Computed values

formula & space group & case & functional & remark & work function [eV] \\
\hline
Zn$_{2}$Au$_{2}$Ti(001) & Cmcm & 6.5 Å film & r2SCAN & - & 4.43 \\
RuMnNbTi(110) & P4mm & 15.0 Å film & HSE06 & - & 4.52 \\
Al$_{3}$Co$_{2}$Rh(110) & P4/mmm & 6.1 Å film & HSE06 & doubtful & 4.70 \\
PtSbSe(11$\bar{2}$0) & P3m1 & 3.9 Å film & HSE06 & doubtful & 4.97 \\
Al$_{3}$RhMg$_{3}$Si$_{2}$(10$\bar{1}$0) & P$\bar{6}$2m & 11.6 Å film & HISS & - & 4.01 \\
TlLaI & - & Sr$_\text{La}$ in a sheet, 1 in 8 & HSE06 & doubtful & 4.42 \\
GaNi$_{2}$Zr & - & (110)-oriented slab, about 8 Å thick & r2SCAN & - & 3.83 \\
Y2Ni2Ga & Immm & (010) surface, 13.2 Å film & mBEEF & - & 3.68 \\
CuAg$_{3}$Co$_{3}$(11$\bar{2}$0) & R3m & 4.0 Å film & PBEsol & - & 4.44 \\
MoW$_{4}$Nb(100) & C2/m & 15.5 Å film & r²SCAN+SOC & - & 4.31 \\
CuAgYLa(110) & F$\bar{4}$3m & 7.6 Å film & r²SCAN+SOC & - & 3.04 \\
Pd2Au8Ag & C2/m & (110) surface, 7.8 Å film & SG4 & - & 4.94 \\